Computed values

The (Mg_Si + F_i) complex in 4H-SiC (4H polytype, charge 0, spin 1/2, on the quasi-cubic site of Si, about Cs symmetry, nucleus: Si with 4 C at 1.85 to 1.90 Å, 1.85 Å from the atom with the most spin, mean of 2 alike) was studied in r²SCAN on HSE06 geometries, where its net unpaired spin inside the atomic Voronoi polyhedron equals -0.003 electrons.

Within r²SCAN on HSE06 geometries, the (Lu_Hf + S_O) complex in monoclinic HfO2 (charge 0, spin 1/2, on the O site with 3 Hf at a mean 2.08 Å, about C1 symmetry, nucleus: Lu with 6 O at 2.14 to 2.31 Å and 1 S at 2.89 Å, part of the defect, 2.89 Å from the atom with the most spin) (remark: this charge is never the stable one) is found to have a net unpaired spin inside the atomic Voronoi polyhedron of 0.022 electrons.

The (F_O + F_O) complex in HfZrO4 [Pc, monoclinic] (polar orthorhombic phase, Hf and Zr in alternate (001) planes, charge -1, spin 1/2, on the O site with 1 Hf and 2 Zr at a mean 2.11 Å and the O site with 1 Hf and 2 Zr at a mean 2.11 Å, about C1 symmetry, nucleus: Zr with 6 O at 2.09 to 2.55 Å and 1 F at 2.14 Å, 3.31 Å from the atom with the most spin) was studied in PBEsol on HSE06 geometries (remark: this charge is never the stable one), where its net unpaired spin inside the atomic Voronoi polyhedron equals 0.199 electrons.

The (Pt_Si + Se_Si) complex in c-Si (charge +1, spin 1/2, about C1 symmetry, nucleus: Si with 3 Si at 2.33 to 2.37 Å and 1 Pt at 2.34 Å, 2.34 Å from the atom with the most spin) was studied in PBEsol on HSE06 geometries (remark: sensitive to the k-mesh), where its net unpaired spin inside the atomic Voronoi polyhedron equals 0.087 electrons.

Nb_Zr in baddeleyite (ZrO2) (charge -1, spin 1, about C1 symmetry, nucleus: Nb with 7 O at 2.11 to 2.28 Å, part of the defect and with the most spin) was studied in PBEsol on HSE06 geometries, where its net unpaired spin inside the atomic Voronoi polyhedron equals 1.244 electrons.